Computed values

Crystal, Space group, System, Theory, Remark, Result
"dried amorphous SiO2 substrate with exposed, strained silicon sites and 1.4 × 10¹⁴ free OH groups per cm²", -, "N atom (bonded to C and N) of intact adsorbed 1,2,4-triazole, surface coverage 0.69 nm⁻²", HSE06 ΔSCF on r²SCAN+rVV10 geometries, "not checked against measurements; one small patch, and a learned potential made the glass; the surface is metastable, as it has a lower form; less sure, as electrons probably drifted into a level that the hole pulls down", core-level N 1s binding-energy shift (relative to N bonded to C and N in gaseous triazole) 1.49 eV
wurtzite GaN, P63mc, "Mg on Ga's site next to interstitial H, charge 0, atom: N with 1 H at 1.03 Å, 3 Ga at 2.02 to 2.03 Å and 1 Mg at 2.16 Å, 1.0 Å from the defect", r²SCAN ΔSCF, such values missed their lab check, "ΔEB(N 1s) relative to the perfect crystal 1.12 eV; N 1s BE shift due to initial-state effects, relative to the perfect lattice 0.72 eV; core-hole screening component of the nitrogen 1s XPS chemical shift vs. the defect-free crystal 0.40 eV"
"aminated monoclinic HfO2(001) (bridging NH2: 3.8 nm⁻², bridging OH: 3.8 nm⁻²)", -, "N atom (in C6H18HfN3; bonded to 2 C and Hf; one of 2 alike) of the adsorbed product of the step N-H* + Hf(NMe2)4 → N-Hf(NMe2)3* + HNMe2, surface coverage 0.95 nm⁻²", HSE06 ΔSCF on r²SCAN+rVV10 geometries, "not checked against measurements; the surface is metastable, as it has a lower form; the product may have lower forms", N 1s core-electron binding energy shift (ΔCEBE) relative to N coordinated by 2 C and one Hf in the free TDMAH molecule -1.12 eV
"β-Si3N4(0001) (6.0 NH2/nm², 6.0 NH/nm²)", -, "N atom (in ClH7HfN3Si; bonded to H, Si and Hf) of the adsorbed product of the step Hf-N-H* + SiH2Cl2 → Hf-N-SiH2Cl* + HCl (earlier: HfCl4 binds at N-H and loses Cl as HCl, then NH3 replaces the grafted group's Cl with NH2, releasing HCl (three times)), surface coverage 0.67 nm⁻²", r²SCAN ΔSCF on r²SCAN+rVV10 geometries, not checked against measurements; the product may have lower forms, "nitrogen 1s core-electron binding energy shift (ΔCEBE) from N bonded to 3 H in gaseous NH3 -5.61 eV; N 1s CLS in the initial-state approximation, relative to N bonded to 3 H in an isolated NH3 molecule -2.46 eV; final-state effect on the N 1s core-electron binding energy shift from N bonded to 3 H in gaseous NH3 -3.15 eV"